Calculated properties

AuCsMgTe2 in Cmme, no. 67 / DFT (r2SCAN) / effective mass of electrons: 0.40 mₑ
LaO4Sb in I41/a, no. 88 / DFT (r2SCAN) (remark: without LO-TO splitting) / highest-frequency Γ mode without LO–TO splitting: 746 cm^-1
BiO5P in C2/c, no. 15 / BLYP / hole eff. mass (directional harmonic avg.): 2.320 mₑ
LuNi2Sb2Y in P-4m2, no. 115 / HISS / theoretical bandgap energy: 0.40 eV
Se3Sn2TeZn2 in C2, no. 5 / PBE0 (remark: doubtful: it relaxed to a cell whose proportions differ from the given one's by over 8%) / average volume per atom: 27.9 Å³ per atom
Cu2V in Cmcm, no. 63, at the lattice parameters of VAu2 / PBEsol+DMFT / largest local d moment surviving at long times in the paramagnet: 2.967 μ_B / instantaneous d-shell moment (maximum over sites): 3.248 μ_B
C6NbTa3V2 in P4mm, no. 99 / OFR2 / E_form: -0.63 eV atom⁻¹
AsN6Sb in R3, no. 146, +1.5% [11-20] uniaxial strain, lateral dimensions fixed / DFT-PBEsol / lowest Γ-point phonon frequency excluding acoustic modes (imaginary reported as negative): 117.9 cm^-1
InN2Sc in Pmm2, no. 25 / DFT-PBEsol / total (electronic + ionic) dielectric constant: 45.9
Ag2MgSe4Sn in I-42m, no. 121 / AM05 / average volume per atom: 27.0 Å³ per atom
InLuMg2Y2 in P-3m1, no. 164, ε_biax = -1.5% in the (0001) plane / DFT (r2SCAN) / lattice parameter a: 5.220 Å / c lattice constant: 6.519 Å / ρ_calc: 5.572 g/cm3 / average nearest-neighbor distance: 3.161 Å / shortest Mg–neighbor distance in the first coordination shell: 3.142 Å / distance from Mg to its farthest first-shell neighbor: 3.759 Å
O2PSeTi4 in P-6m2, no. 187 / DFT (r2SCAN) / ρ_calc: 5.393 g/cm3 / average nearest-neighbor distance: 2.250 Å / lattice parameter a: 3.279 Å / c lattice constant: 11.02 Å / mean distance between the oxygen site and the 6 closest atoms: 2.151 Å
As2Co2Zr in I4/mmm, no. 139 / BLYP / magnetization M: 0.26 Bohr magnetons per atom
AlB2 in P6/mmm, no. 191 / HSE03 / density of states within about 0.4 eV of the Fermi energy: 0.111 states/eV per atom
LaMgNi2Zn2 in P-3m1, no. 164 / DFT (r2SCAN) / lowest Γ-point phonon frequency excluding acoustic modes (imaginary reported as negative): 71.43 cm^-1
Cu2HgSnSe3Te in Cm, -1% biaxial strain in the (010) plane / DFT (LDA) / average volume per atom: 25.1 Å³ per atom